Calculated properties

An O atom (bonded to 2 Ga and 1 Zn; 3.64 Å from the defect) at an O vacancy (charge 0; the missing O was bonded to 2 Ga and 1 Zn; nearest metals Ga at 1.5 Å, Ga at 1.7 Å, Ga at 3.5 Å, Ga at 3.6 Å and Zn at 3.6 Å) in gallium zinc oxide (amorphous, 1 Ga per 1 Zn) was studied in HSE06 on r2SCAN geometries (remark: such values missed their lab check; a learned potential made the glass; includes a lasting rearrangement of the glass), where its C_Q (e²qQ/h) of ¹⁷O equals 5.63 MHz.
An O atom (bonded to 2 Ga and 1 Zn; to 3 Ga without the defect; 3.20 Å from the defect) at an O vacancy with one H 3.9 Å away (charge -1; as H on metal; the missing O was bonded to 1 In, 2 Ga and 1 Zn; the metals nearest to the vacant site are Zn at 1.5 Å, Ga at 1.8 Å, Ga at 2.1 Å, Zn at 2.6 Å and In at 3.6 Å) in In-Ga-Zn oxide (amorphous, 2:3:1 metal atomic ratio) was studied in r²SCAN (remark: such values missed their lab check; a learned potential made the glass; metals trap two of the electrons, and in HSE06 such forms are almost never as stable as charge +1; the sign means little, as η is near 1), where its C_Q (e²qQ/h) of ¹⁷O equals 4.54 MHz and its asymmetry ηQ of the quadrupole coupling tensor equals 0.94.
Within r²SCAN, an O atom (bonded to 2 In and 2 Zn; 3.73 Å from the defect) at an O vacancy (charge +2; the missing O was bonded to 1 In and 3 Zn; nearest metals Zn at 2.3 Å, In at 2.4 Å, Zn at 2.8 Å, Zn at 2.9 Å and Zn at 3.0 Å) in indium zinc oxide (amorphous, 1 In per 2 Zn) (remark: such values missed their lab check; a learned potential made the glass) is found to have a C_Q (e²qQ/h) of ¹⁷O of 2.68 MHz and an asymmetry ηQ of the quadrupole coupling tensor of 0.34.
Within r²SCAN, an O atom (bonded to 2 In and 1 Zn; 3.87 Å from the defect) at interstitial H (charge -1; as H on metal; nearest metals In at 1.8 Å, In at 2.0 Å, Zn at 2.9 Å, Zn at 3.1 Å and In at 3.4 Å) in indium zinc oxide (amorphous, 2 In per 1 Zn) (remark: such values missed their lab check; a learned potential made the glass; usually not the lowest form at this charge) is found to have a C_Q (e²qQ/h) of ¹⁷O of 3.68 MHz and an asymmetry ηQ of the quadrupole coupling tensor of 0.53.
Within r2SCAN with semicore states, an O atom (bonded to 1 In and 3 Zn at 1.88 to 2.15 Å) in amorphous In-Zn oxide (In:Zn = 1:5) (defect-free, quenched sample 4) (remark: such values missed their lab check; a learned potential made the glass; the sign means little, as η is near 1) is found to have a C_Q (e²qQ/h) of ¹⁷O of -1.95 MHz.
An O atom (bonded to 1 In, 1 Ga and 2 Zn at 1.86 to 2.27 Å) in In-Ga-Zn oxide (amorphous, 1:3:2 metal atomic ratio) (sample 8, generated by quenching, no defect introduced) was studied in r2SCAN with semicore states (remark: such values missed their lab check; a learned potential made the glass), where its C_Q (e²qQ/h) of ¹⁷O equals 2.39 MHz.
Within r2SCAN with semicore states, an O atom (bonded to 2 In and 1 Ga at 1.91 to 2.13 Å) in amorphous In-Ga oxide (In:Ga = 1:1) (defect-free, quenched sample 5) (remark: such values missed their lab check; a learned potential made the glass) is found to have a C_Q (e²qQ/h) of ¹⁷O of 5.96 MHz.
An O atom (bonded to 1 In and 3 Zn; 3.05 Å from the defect) at an O vacancy (charge +2; the missing O was bonded to 1 In and 3 Zn; nearest metals Zn at 2.3 Å, Zn at 2.3 Å, Zn at 2.5 Å, In at 2.5 Å and Zn at 3.1 Å) in indium zinc oxide (amorphous, 1 In per 3 Zn) was studied in HSE06 on r2SCAN geometries (remark: such values missed their lab check; a learned potential made the glass; includes a lasting rearrangement of the glass), where its C_Q (e²qQ/h) of ¹⁷O equals -0.64 MHz.
An O atom (bonded to 2 Ga and 2 Zn; 3.01 Å from the defect) at an O vacancy (charge 0; the missing O was bonded to 2 Ga and 1 Zn; nearest metals Ga at 1.5 Å, Ga at 1.6 Å, Zn at 1.6 Å, Zn at 3.7 Å and Ga at 3.8 Å) in gallium zinc oxide (amorphous, 2 Ga per 1 Zn) was studied in r²SCAN (remark: such values missed their lab check; a learned potential made the glass), where its C_Q (e²qQ/h) of ¹⁷O equals 4.83 MHz and its asymmetry ηQ of the quadrupole coupling tensor equals 0.51.
An O atom (bonded to 3 In; 2.82 Å from the defect) at an O vacancy (charge +2; the missing O was bonded to 4 In; nearest metals In at 2.4 Å, In at 2.4 Å, In at 2.5 Å, In at 2.6 Å and Zn at 3.7 Å) in indium zinc oxide (amorphous, 5 In per 1 Zn) was studied in LAK on r2SCAN geometries (remark: such values missed their lab check; a learned potential made the glass), where its C_Q (e²qQ/h) of ¹⁷O equals 3.86 MHz.
Within r²SCAN, an O atom (bonded to 3 In and 1 Zn; 3.96 Å from the defect) at interstitial H (charge +1; as a hydroxyl; nearest metals Zn at 2.4 Å, In at 2.5 Å, Zn at 2.7 Å, In at 2.7 Å and Ga at 3.0 Å) in In-Ga-Zn oxide (amorphous, 2:1:3 metal atomic ratio) (remark: such values missed their lab check; a learned potential made the glass; includes a lasting rearrangement of the glass; the sign means little, as η is near 1) is found to have a C_Q (e²qQ/h) of ¹⁷O of 2.48 MHz and an asymmetry ηQ of the quadrupole coupling tensor of 0.92.
An O atom (bonded to 3 In and 1 Ga; 3.00 Å from the defect) at an O vacancy holding two H (charge 0; as two H on metals; the missing O was bonded to 2 In and 2 Zn; nearest metals In at 2.1 Å, Zn at 2.3 Å, In at 2.4 Å, Zn at 2.6 Å and Zn at 3.7 Å) in In-Ga-Zn oxide (amorphous, 5:1:3 metal atomic ratio) was studied in HSE06 on r2SCAN geometries (remark: such values missed their lab check; a learned potential made the glass; the sign means little, as η is near 1), where its C_Q (e²qQ/h) of ¹⁷O equals -2.21 MHz.